Calculated properties

* Sc4Al3N7 (space group R3m, no. 160): DFT-PBEsol ΔH_f -1.69 eV per atom
* RuOs2P12 (space group P-1, no. 2): DFT (r2SCAN) ΔH_f -0.49 eV per atom
* Sc2Cu2In (space group P4/mbm, no. 127): r2SCAN+SOC (remark: doubtful: it includes the strain energy of another functional's geometry) ΔH_f -0.43 eV per atom
* FeIr5 (space group Cm): hybrid DFT (HSE06) (remark: doubtful: it includes the strain energy of another functional's geometry) ΔH_f -0.05 eV per atom
* MgHfO3 (space group R-3, no. 148): DFT (LDA) (remark: doubtful: it includes the strain energy of another functional's geometry) ΔH_f -3.58 eV per atom
* BaPt2CuGa4 (space group R-3m, no. 166): PET-OMAD-S (machine-learned potential) ΔH_f -0.51 eV per atom
* MgRuGa (space group Amm2, no. 38): DFT (LDA) (remark: doubtful: it includes the strain energy of another functional's geometry) ΔH_f -0.24 eV per atom
* CsBeCl3 (space group C2/m, no. 12): DFT-PBEsol ΔH_f -1.79 eV per atom
* CaLa2Ag2Al7 (space group R3m, no. 160): r2SCAN+rVV10 (remark: doubtful: it includes the strain energy of another functional's geometry) ΔH_f -0.44 eV per atom
* MnCrIr6 (space group P-6m2, no. 187): DFT-PBEsol ΔH_f -0.19 eV per atom
* Zr2InGa2 (space group P4/mbm, no. 127): DFT-PBEsol ΔH_f -0.55 eV per atom
* Mo2CoRh5 (space group Amm2, no. 38): DFT (r2SCAN) (remark: doubtful: it includes the strain energy of another functional's geometry) ΔH_f -0.20 eV per atom
* ZrCuGeAs (space group P4/nmm, no. 129): DFT (r2SCAN) ΔH_f -0.67 eV per atom
* Hf2GaN (space group R3m, no. 160): vdW-DF3-opt1 (remark: doubtful: it includes the strain energy of another functional's geometry) ΔH_f -1.25 eV per atom
* Al3In2GaP4As2 (space group Cm): DFT (r2SCAN) ΔH_f -0.54 eV per atom
* BaCaZnAs2 (space group Cmc21, no. 36): DFT-PBEsol ΔH_f -1.01 eV per atom